Calculated properties

Within HISS, a Ge vacancy near the interface of GeO2 on Ge(001) (0.1 Å into the amorphous GeO2 from interface 2, at a site bonded to 1 Ge + 3 O) (remark: one site in one model; a metastable level in HSE06; the defect moves or rebonds away from this site; the same calculation in HSE06 missed its lab check) is found to have a defect level (-1/-2) above E$_{V}$ of germanium of 0.68 eV.

a missing oxygen atom with 2 added hydrogen atoms near the Ge(001)/Al$_{2}$O$_{3}$ interface (depth 0.4 Å into a-Al$_{2}$O$_{3}$ above interface 1, the upper Ge(001) face) was studied in TASK (remark: one site in one model; one charge is only metastable; the passivant doesn't stay bonded at the defect; the same calculation in HSE06 missed its lab check), where its defect level (0/-1) above E$_{V}$ of germanium equals 2.00 eV and its defect level (0/-2) above E$_{V}$ of germanium equals 1.46 eV.

an interstitial H atom near the interface of a HfO$_{2}$ layer on Ge(001) (5.3 Å deep on the Ge side of interface 2, lower Ge(001)/HfO$_{2}$, 2 Ge bonds at q = +1, 1 Ge bonds at q = -1) was studied in DFT (r2SCAN) (remark: one site in one model; its depth differs with its charge; the same calculation in HSE06 missed its lab check), where its defect level (+1/-1) above E$_{V}$ of germanium equals 0.19 eV.